First-principles data

NiAg2Cu4 (I4mm)
functional: EAM (force field)
remark: doubtful: it relaxed to a cell whose proportions differ from the given one's by over 8%; without LO-TO splitting
highest-frequency Γ mode without LO–TO splitting: 248 1/cm

Na4HF3 (Pm-3m), Na-site Ca (Ca_Na) (next to 4 F and 2 H), 1 out of 16
functional: DFT (PBEsol)
energy of substitution: 1.05 eV

AgAu2InSb2 (P-4m2), neutral Sb vacancy defect (Vac_Sb) (site 2 of 2), 24-atom simulation cell
functional: HSEsol
N(E) within ~0.4 eV of EF: 0.311 states/eV per atom

Mn4Rh3AuSb4 (P-43m)
functional: SevenNet-l3i5 (machine-learned potential)
average volume per atom: 19.7 Å3/atom

SrRh6SbAs3 (P-6m2), neutral Sr interstitial, 33-atom cell, from the pure elements
functional: r2SCAN+SOC
remark: doubtful: it includes the strain energy of another functional's geometry
defect formation energy: 6.15 eV

PtAg3, slab model of the (010) surface, ≈8-Å-thick layer, film plane {110} in the underlying cubic frame, outermost Ag exchanged for Au
functional: DFT (PBEsol)
N(E) within ~0.2 eV of EF: 0.328 states/eV per atom

Be2Zn3SSe4 (Cm), neutral Be vacancy (next to 2 S and 2 Se), 30-atom cell
functional: DD-r2SCANH
remark: doubtful
net spin magnetisation per cell: 0.500 Bohr magnetons
largest on-site spin moment: 0.163 Bohr magnetons

La6CoZn2 (P-62m), neutral La vacancy defect (Vac_La) (14-fold site), 27-atom simulation cell
functional: r2SCAN meta-GGA
remark: doubtful: the result may have an error that comes from the set-up or the analysis
average displacement of first-nearest-neighbor atoms away from the defect site: 0.529 Å

MgCd4Zn3S8 (Cm), Cd-site Cu (Cu_Cd) (site 3 of 4), doped with 25% copper
functional: DFT (PBEsol)
calculated HOMO-LUMO gap: 0.000 eV

LaYBi2 (R-3m), Bi-site Ge (Ge_Bi), 1 out of 14
functional: HISS
N(E) within ~0.4 eV of EF: 0.166 states/eV per atom

NaLa2RuO6 (P21/c), Na-site Li (Li_Na), 1 out of 4
functional: SCAN+rVV10
remark: not the ground state; doubtful: it includes the strain energy of another functional's geometry
energy of substitution: -0.52 eV

SrMnF6(11-20) (R-3m), 3.6 Å slab
functional: PBEsol+U
net magnetic moment μ: 0.38 μB per atom

Y2CoZn (P4/mmm), (110) surface, 4.8 Å film
functional: HSE06 hybrid DFT
remark: doubtful
N(E) within ~0.2 eV of EF: 0.526 states/eV per atom

Co2CuAl2(110) (I4/mmm), 8.0 Å slab
functional: rMS-RPBEl
WF: 4.47 eV

LiCu2Si (Fm-3m), Fe substituting for Cu, 1 in 16
functional: MACE-MPA-0 (machine-learned potential)
energy of substitution: 0.23 eV

ZrS2Br2 (C2/m)
functional: rVV10
remark: without LO-TO splitting
highest-frequency Γ mode without LO–TO splitting: 516 1/cm

BaAl2Te4 (P4/nbm), (100) surface, 12.7 Å film
functional: GW (G0W0 from PBEsol)
calculated band-gap energy: 3.29 eV

ordered Ta0.5Nb0.5Mo(100) (Cmm2), 9.5 Å slab
functional: HSE06 hybrid DFT
calculated band-gap energy: 0.00 eV

Cu2GeSSe2(100) (Cmc21), 5.8 Å slab
functional: DFT (PBEsol)
conduction band minimum below the vacuum level: 4.45 eV

MgAuZn2(100) (I-4m2), 6.1 Å slab
functional: r2SCAN meta-GGA
surface formation energy: 1.01 J m-2

Ga3Al3PAs5 (Pm), neutral Ga vacancy defect (Vac_Ga) (next to 3 As and 1 P), vs. pure elements, 24 atoms/cell
functional: HSE06 hybrid DFT
remark: doubtful: it includes the strain energy of another functional's geometry
defect formation energy: 4.42 eV

Ni2As(111) (Fm-3m), 12.5 Å slab
functional: r2SCAN meta-GGA
surface formation energy: 0.97 J m-2

FeCoAl (P3m1), neutral Fe vacancy defect (Vac_Fe) (8-fold site), 36-atom simulation cell
functional: HSE06 hybrid DFT
N(E) within ~0.4 eV of EF: 0.250 states/eV per atom
spin polarisation in the vicinity of the Fermi level: 1.39 %
largest on-site spin moment: 3.227 Bohr magnetons

LaRhNiP2(100) (P4/nmm), 10.2 Å slab
functional: HSE06 hybrid DFT
N(E) within ~0.2 eV of EF: 0.263 states/eV per atom

CaAlSiN3(100) (P21), 9.8 Å slab
functional: r2SCAN meta-GGA
calculated direct band gap: 2.866 eV
measured: bulk CaAlSiN3 (Cmc21): optical gap 5.3 eV (powder, absorption edge, approximate, diffuse reflection)

LaYO3 (Imma)
functional: DSH
calculated largest spacing between adjacent energy levels near the Fermi level: 6.195 eV
calculated HOMO-LUMO gap: 6.195 eV

Y3AuZn2 (P-3m1), Cd substituting for Au, 1 in 6
functional: r2SCAN meta-GGA
N(E) within ~0.4 eV of EF: 0.677 states/eV per atom

OsHBr2Cl4 (C2/m)
functional: r2SCAN+D3(BJ)
calculated band-gap energy: 0.76 eV

MgCd3Zn2Te6 (Cm)
functional: DFT-LDA
remark: doubtful: it includes the strain energy of another functional's geometry
ΔHf: -0.30 eV atom⁻¹

CeOsSi3(100) (I4mm), 6.2 Å slab
functional: DFT (PBEsol)
surface formation energy: 1.69 J m-2

MnGaGe (P4/nmm), Ge-site Pb (Pb_Ge), doped with 12.5% lead
functional: r2SCAN meta-GGA
N(E) within ~0.4 eV of EF: 0.437 states/eV per atom
spin polarisation in the vicinity of the Fermi level: -27.40 %
net spin magnetisation per cell: 26.68 Bohr magnetons
largest on-site spin moment: 3.571 Bohr magnetons

AgAt(110) (F-43m), 11.7 Å slab
functional: r2SCAN meta-GGA
remark: doubtful: the cells may differ in a second way, such as a distortion that only some of them made, so their differences needn't come from the stated change
VBM depth below vacuum: 5.80 eV